We ran HSE06 hybrid DFT on Ag2MgSrZn2 (No. 164) and found that its formation energy is -0.22 eV/atom. We ran GGA-PBEsol on BeAg2SnO4 (I-4) (on the lattice of BeAg2GeO4) and found that its density of states within about 0.2 eV of the Fermi level is 0.351 states/eV per atom. We ran r2SCAN meta-GGA on BaF6Ti (No. 166) (ε_[11-20] = -1.2%, uniaxial) and found that its energy relative to the unstrained cell is 0.549 meV/atom and its uniaxial stress, positive in tension is -1.038 GPa. We ran HSE06 hybrid DFT on Ta5V (No. 65) (+0.75% biaxial strain parallel to (010)) and found that its density of states within about 0.2 eV of the Fermi level is 1.036 states/eV per atom, its energy relative to the unstrained cell is 1.507 meV/atom and its mean in-plane stress, positive in tension is 1.663 GPa. When CaPtGeSi2 (Fmm2) is calculated with r²SCAN-L, the density of states within about 0.4 eV of the Fermi level is 0.301 states/eV per atom. We ran PET-OMat-S (machine-learned potential) on AuSbSn (No. 198) and found that its shear modulus (Hill average) is 15.59 GPa, its Young's modulus (Hill average) is 43.63 GPa, its elastic constant C11 is 95.59 GPa, its elastic constant C12 is 60.72 GPa, its elastic constant C44 is 14.46 GPa and its Poisson's ratio (Hill average) is 0.400. We ran MACE-MPA-0 (machine-learned potential) on Rb2MgSiS4 (I-42m) (remark: without LO-TO splitting) and found that its highest zone-center phonon is 477 cm-1. We ran r²SCAN+rVV10 on K4Na2AsP (P-6m2) and found that its calculated smallest direct gap is 0.699 eV. When Al4Ga3Sb7 (No. 119) is calculated with r2SCAN meta-GGA, the formation energy is -0.25 eV/atom. When B2 AlPd (No. 221) (+1.12% shear, axes [110] and [001]) is calculated with GGA-PBEsol, the calculated band gap is 0.00 eV. We ran r²SCAN+D3(BJ) on CY5 (No. 166) (with the lattice vectors of La5C) and found that its mean distance to the nearest neighbour is 3.114 Å and its mean distance from the Y site to its first shell of neighbours is 3.527 Å. When AlCu4Y (No. 216) (with the lattice vectors of ScCu4Al) is calculated with MS-B86bl, the density of states within about 0.2 eV of the Fermi level is 0.139 states/eV per atom. When AlN6Sc2Y3 (No. 123) is calculated with HSE12, the volume is 12.6 Å³/atom. When CaAg2Ge2 (Fmmm) is calculated with r²SCAN+rVV10, the density of states within about 0.4 eV of the Fermi level is 0.293 states/eV per atom. When Hf3Se2 (No. 139) (ε_[110] = +0.5%, uniaxial) is calculated with r²SCAN+D3(BJ), the density of states within about 0.2 eV of the Fermi level is 0.293 states/eV per atom, the energy relative to the unstrained cell is 0.479 meV/atom and the uniaxial stress, positive in tension is 1.317 GPa. We ran MN15-L on C2Cr4GeLa2Si3 (No. 107) and found that its magnetic moment is 0.74 μB/atom.